Computed values

At the LC-ωPBE-D3(BJ)/SMD//B3LYP-D4 level, Si–O bond hydrolysis of Si(OH)3-OH in water (6 additional explicit water molecules, pure water, associative mechanism) (remark: this method missed its lab check; in ωB97M-V/SMD it lies below a neighboring minimum, so is no barrier from that side) shows a ΔG at 25 °C from the separated reactants to the first transition state (Si–O bond formation with hydrogen transfer) of 68.7 kJ mol⁻¹.